Computed values

With detailed balance with unit sticking on r2SCAN+rVV10//rev-vdW-DF2, we obtain for Al(CH3CH(CH3)O)(N(CH3)2)2 adsorbed on Al-terminated Al3Ti(110) (remark: the same calculation in rev-vdW-DF2 missed its lab check on binding energies) a log10 k$_{des}$(200 °C) in s⁻¹ of -12.0, a log10 k$_{des}$(300 °C) in s⁻¹ of -6.2 and a log10 k$_{des}$(400 °C) in s⁻¹ of -2.1. With detailed balance with unit sticking on rev-vdW-DF2, we obtain for CH3NC(CH3)NCO adsorbed on Cu(111) (remark: this method missed its lab check on binding energies) a log10 k$_{des}$(200 °C) in s⁻¹ of 5.9, a log10 k$_{des}$(300 °C) in s⁻¹ of 8.0 and a log10 k$_{des}$(400 °C) in s⁻¹ of 9.5. With detailed balance with unit sticking on optB88-vdW//rev-vdW-DF2, we obtain for adsorbed CH$_{3}$NH$_{2}$ on Ir(111) (remark: the same calculation in rev-vdW-DF2 missed its lab check on binding energies) a log10 k$_{des}$(200 °C) in s⁻¹ of 1.8, a log10 k$_{des}$(300 °C) in s⁻¹ of 4.4 and a log10 k$_{des}$(400 °C) in s⁻¹ of 6.2. With detailed balance with unit sticking on rev-vdW-DF2, we obtain for Si2H6 adsorbed on Si-terminated ZrSi2(021) (axes c < a < b) (remark: this method missed its lab check on binding energies; a pose with a barely broken bond is lower; some starts fell apart, so it may be short-lived) a log10 k$_{des}$(200 °C) in s⁻¹ of 10.9, a log10 k$_{des}$(300 °C) in s⁻¹ of 11.8 and a log10 k$_{des}$(400 °C) in s⁻¹ of 12.4. Calculations on CH$_{3}$ on the Si/Ti-terminated C54 TiSi$_{2}$(131) surface (a < b < c setting) with detailed balance with unit sticking on r2SCAN+rVV10//rev-vdW-DF2 (remark: the same calculation in rev-vdW-DF2 missed its lab check on binding energies) yield a log10 k$_{des}$(200 °C) in s⁻¹ of -6.2, a log10 k$_{des}$(300 °C) in s⁻¹ of -2.2 and a log10 k$_{des}$(400 °C) in s⁻¹ of 0.5. Calculations on CH$_{3}$CH$_{2}$CH$_{2}$CH$_{3}$ on the Al/Sc-terminated (111) surface of Al$_{3}$Sc with detailed balance with unit sticking on r2SCAN+rVV10//rev-vdW-DF2 (remark: the same calculation in rev-vdW-DF2 missed its lab check on binding energies) yield a log10 k$_{des}$(200 °C) in s⁻¹ of 11.6, a log10 k$_{des}$(300 °C) in s⁻¹ of 12.2 and a log10 k$_{des}$(400 °C) in s⁻¹ of 12.6. Calculations on BI3 adsorbed on Mo(111) with detailed balance with unit sticking on r2SCAN+rVV10//rev-vdW-DF2 (remark: the same calculation in rev-vdW-DF2 missed its lab check on binding energies) yield a log10 k$_{des}$(200 °C) in s⁻¹ of -14.7, a log10 k$_{des}$(300 °C) in s⁻¹ of -9.5 and a log10 k$_{des}$(400 °C) in s⁻¹ of -5.9. Calculations on SiBr$_{3}$Cl bound to the silicon-terminated (10$\bar{1}$1) face of hexagonal-phase MoSi$_{2}$ with detailed balance with unit sticking on rev-vdW-DF2 (remark: this method missed its lab check on binding energies) yield a log10 k$_{des}$(200 °C) in s⁻¹ of 12.0, a log10 k$_{des}$(300 °C) in s⁻¹ of 12.8 and a log10 k$_{des}$(400 °C) in s⁻¹ of 13.3. With detailed balance with unit sticking on r2SCAN+rVV10//rev-vdW-DF2, we obtain for SiCl$_{3}$F on δ-Ni$_{2}$Si(100), Ni-terminated, in the b < a < c axis setting (remark: the same calculation in rev-vdW-DF2 missed its lab check on binding energies) a log10 k$_{des}$(200 °C) in s⁻¹ of 5.8, a log10 k$_{des}$(300 °C) in s⁻¹ of 7.6 and a log10 k$_{des}$(400 °C) in s⁻¹ of 8.9. With detailed balance with unit sticking on r2SCAN+rVV10//rev-vdW-DF2, we obtain for CH$_{3}$N(CH$_{3}$)CCH on the Al/Ni-terminated (110) surface of NiAl (remark: the same calculation in rev-vdW-DF2 missed its lab check on binding energies) a log10 k$_{des}$(200 °C) in s⁻¹ of -10.3, a log10 k$_{des}$(300 °C) in s⁻¹ of -5.4 and a log10 k$_{des}$(400 °C) in s⁻¹ of -1.9. With detailed balance with unit sticking on optB88-vdW//rev-vdW-DF2, we obtain for Ni(dmap)2 adsorbed on Ni/Si-terminated NiSi(111) (dmap: 1-dimethylamino-2-propoxide) (remark: the same calculation in rev-vdW-DF2 missed its lab check on binding energies; some starts fell apart, so it may be short-lived) a log10 k$_{des}$(200 °C) in s⁻¹ of -10.6, a log10 k$_{des}$(300 °C) in s⁻¹ of -5.6 and a log10 k$_{des}$(400 °C) in s⁻¹ of -2.1. Calculations on Ir(Me-amd)(CO)2 adsorbed on Al/Ir-terminated IrAl(110) (Me-amd: N,N'-dimethylacetamidinate) with detailed balance with unit sticking on rev-vdW-DF2 (remark: this method missed its lab check on binding energies) yield a log10 k$_{des}$(200 °C) in s⁻¹ of -10.7, a log10 k$_{des}$(300 °C) in s⁻¹ of -5.2 and a log10 k$_{des}$(400 °C) in s⁻¹ of -1.3. With detailed balance with unit sticking on rev-vdW-DF2, we obtain for Hacac adsorbed on Pt(111) (Hacac: acetylacetone (enol)) (remark: this method missed its lab check on binding energies) a log10 k$_{des}$(200 °C) in s⁻¹ of 6.7, a log10 k$_{des}$(300 °C) in s⁻¹ of 8.9 and a log10 k$_{des}$(400 °C) in s⁻¹ of 10.4. Calculations on CH$_{3}$CN on the N/Ti-terminated (100) surface of TiN with detailed balance with unit sticking on rev-vdW-DF2 (remark: this method missed its lab check on binding energies) yield a log10 k$_{des}$(200 °C) in s⁻¹ of 8.6, a log10 k$_{des}$(300 °C) in s⁻¹ of 9.7 and a log10 k$_{des}$(400 °C) in s⁻¹ of 10.4. Calculations on SiH$_{2}$Cl$_{2}$ adsorbate on Si-terminated RhSi(011) with the MnP structure (lattice axes b < a < c) with detailed balance with unit sticking on r2SCAN+rVV10//rev-vdW-DF2 (remark: the same calculation in rev-vdW-DF2 missed its lab check on binding energies; some starts fell apart, so it may be short-lived) yield a log10 k$_{des}$(200 °C) in s⁻¹ of 10.6, a log10 k$_{des}$(300 °C) in s⁻¹ of 11.4 and a log10 k$_{des}$(400 °C) in s⁻¹ of 11.9. Calculations on Al(C2H5)2Cp adsorbed on Al-terminated γ-TiAl(110) with detailed balance with unit sticking on r2SCAN+rVV10//rev-vdW-DF2 (remark: the same calculation in rev-vdW-DF2 missed its lab check on binding energies; some starts fell apart, so it may be short-lived; the slab's lower magnetic state isn't used) yield a log10 k$_{des}$(200 °C) in s⁻¹ of 5.8, a log10 k$_{des}$(300 °C) in s⁻¹ of 8.1 and a log10 k$_{des}$(400 °C) in s⁻¹ of 9.7. Calculations on Rh(acac)3/Rh(111) (acac: acetylacetonate) with detailed balance with unit sticking on rev-vdW-DF2 (remark: this method missed its lab check on binding energies) yield a log10 k$_{des}$(200 °C) in s⁻¹ of -4.0, a log10 k$_{des}$(300 °C) in s⁻¹ of 0.6 and a log10 k$_{des}$(400 °C) in s⁻¹ of 3.9. With detailed balance with unit sticking on optB88-vdW//rev-vdW-DF2, we obtain for SiH$_{3}$Cl bound to the Si-terminated (210) face of TiSi (unit cell with b < c < a) (remark: the same calculation in rev-vdW-DF2 missed its lab check on binding energies) a log10 k$_{des}$(200 °C) in s⁻¹ of 3.1, a log10 k$_{des}$(300 °C) in s⁻¹ of 5.5 and a log10 k$_{des}$(400 °C) in s⁻¹ of 7.2. With detailed balance with unit sticking on RPBE//rev-vdW-DF2, we obtain for Al(CH$_{3}$CH(CH$_{2}$)CH$_{3}$)Br$_{2}$/Al$_{3}$Ta(110) (Al-terminated) (remark: the same calculation in rev-vdW-DF2 missed its lab check on binding energies) a log10 k$_{des}$(200 °C) in s⁻¹ of 8.5, a log10 k$_{des}$(300 °C) in s⁻¹ of 10.2 and a log10 k$_{des}$(400 °C) in s⁻¹ of 11.3. Calculations on SiH$_{2}$Cl$_{2}$ on the Co/Si-terminated (110) surface of CoSi$_{2}$ with detailed balance with unit sticking on r2SCAN+rVV10//rev-vdW-DF2 (remark: the same calculation in rev-vdW-DF2 missed its lab check on binding energies; some starts fell apart, so it may be short-lived) yield a log10 k$_{des}$(200 °C) in s⁻¹ of 11.5, a log10 k$_{des}$(300 °C) in s⁻¹ of 12.2 and a log10 k$_{des}$(400 °C) in s⁻¹ of 12.6. Calculations on adsorbed CH$_{2}$CO on Co(0001) with detailed balance with unit sticking on optB88-vdW//rev-vdW-DF2 (remark: the same calculation in rev-vdW-DF2 missed its lab check on binding energies) yield a log10 k$_{des}$(200 °C) in s⁻¹ of 3.6, a log10 k$_{des}$(300 °C) in s⁻¹ of 6.0 and a log10 k$_{des}$(400 °C) in s⁻¹ of 7.6. Calculations on C$_{2}$H$_{6}$ surface species on an WSi$_{2}$(112) slab (tetragonal, Si-terminated) with detailed balance with unit sticking on optB88-vdW//rev-vdW-DF2 (remark: the same calculation in rev-vdW-DF2 missed its lab check on binding energies) yield a log10 k$_{des}$(200 °C) in s⁻¹ of 11.2, a log10 k$_{des}$(300 °C) in s⁻¹ of 11.6 and a log10 k$_{des}$(400 °C) in s⁻¹ of 11.8. With detailed balance with unit sticking on r2SCAN+rVV10//rev-vdW-DF2, we obtain for atomic Br adsorbed on Mo/N-terminated β-Mo2N(001) (remark: the same calculation in rev-vdW-DF2 missed its lab check on binding energies) a log10 k$_{des}$(200 °C) in s⁻¹ of -30.0, a log10 k$_{des}$(300 °C) in s⁻¹ of -22.3 and a log10 k$_{des}$(400 °C) in s⁻¹ of -17.0. Calculations on cyclo[C(CH$_{2}$CH$_{3}$)(SiH$_{3}$)CHCHCHCH]/NiSi$_{2}$(111) adsorption system (Si-terminated surface) with detailed balance with unit sticking on rev-vdW-DF2 (remark: this method missed its lab check on binding energies) yield a log10 k$_{des}$(200 °C) in s⁻¹ of 9.9, a log10 k$_{des}$(300 °C) in s⁻¹ of 11.4 and a log10 k$_{des}$(400 °C) in s⁻¹ of 12.4. With detailed balance with unit sticking on rev-vdW-DF2, we obtain for SiHCl$_{3}$* on Si-terminated Mo$_{3}$Si(110) (remark: this method missed its lab check on binding energies) a log10 k$_{des}$(200 °C) in s⁻¹ of 11.2, a log10 k$_{des}$(300 °C) in s⁻¹ of 12.0 and a log10 k$_{des}$(400 °C) in s⁻¹ of 12.4. Calculations on SiI2 adsorbed on Si-terminated NbSi2(10-12) with detailed balance with unit sticking on RPBE//rev-vdW-DF2 (remark: the same calculation in rev-vdW-DF2 missed its lab check on binding energies; the surface itself rearranges; some starts fell apart, so it may be short-lived) yield a log10 k$_{des}$(200 °C) in s⁻¹ of 2.6, a log10 k$_{des}$(300 °C) in s⁻¹ of 5.1 and a log10 k$_{des}$(400 °C) in s⁻¹ of 6.8. Calculations on Co(iPr-dad)2 adsorbed on Al/Co-terminated CoAl(110) (iPr-dad: 1,4-diisopropyl-1,4-diazabutadiene) with detailed balance with unit sticking on r2SCAN+rVV10//rev-vdW-DF2 (remark: the same calculation in rev-vdW-DF2 missed its lab check on binding energies; the energy of spin polarization is rev-vdW-DF2's; the slab's lower magnetic state isn't used) yield a log10 k$_{des}$(200 °C) in s⁻¹ of 1.0, a log10 k$_{des}$(300 °C) in s⁻¹ of 4.8 and a log10 k$_{des}$(400 °C) in s⁻¹ of 7.5. Calculations on Al(CH3CH(CH2)CH3)I2 adsorbed on Al-terminated θ-CuAl2(001) with detailed balance with unit sticking on optB88-vdW//rev-vdW-DF2 (remark: the same calculation in rev-vdW-DF2 missed its lab check on binding energies) yield a log10 k$_{des}$(200 °C) in s⁻¹ of -5.0, a log10 k$_{des}$(300 °C) in s⁻¹ of -1.0 and a log10 k$_{des}$(400 °C) in s⁻¹ of 1.8. Calculations on atomic Cl adsorbed on Al-terminated RuAl(100) with detailed balance with unit sticking on RPBE//rev-vdW-DF2 (remark: the same calculation in rev-vdW-DF2 missed its lab check on binding energies) yield a log10 k$_{des}$(200 °C) in s⁻¹ of -27.4, a log10 k$_{des}$(300 °C) in s⁻¹ of -20.2 and a log10 k$_{des}$(400 °C) in s⁻¹ of -15.2. With detailed balance with unit sticking on RPBE//rev-vdW-DF2, we obtain for SiCl2 adsorbed on Sc/Si-terminated ScSi(010) (axes c < a < b) (remark: the same calculation in rev-vdW-DF2 missed its lab check on binding energies) a log10 k$_{des}$(200 °C) in s⁻¹ of -7.9, a log10 k$_{des}$(300 °C) in s⁻¹ of -3.7 and a log10 k$_{des}$(400 °C) in s⁻¹ of -0.7. With detailed balance with unit sticking on optB88-vdW//rev-vdW-DF2, we obtain for CH$_{3}$CCC(CH$_{3}$)O on the Al/Rh-terminated (110) surface of RhAl (remark: the same calculation in rev-vdW-DF2 missed its lab check on binding energies) a log10 k$_{des}$(200 °C) in s⁻¹ of -9.3, a log10 k$_{des}$(300 °C) in s⁻¹ of -4.2 and a log10 k$_{des}$(400 °C) in s⁻¹ of -0.7. Calculations on adsorbed WO$_{2}$ on W(110) with detailed balance with unit sticking on rev-vdW-DF2 (remark: this method missed its lab check on binding energies) yield a log10 k$_{des}$(200 °C) in s⁻¹ of -49.6, a log10 k$_{des}$(300 °C) in s⁻¹ of -37.9 and a log10 k$_{des}$(400 °C) in s⁻¹ of -29.6.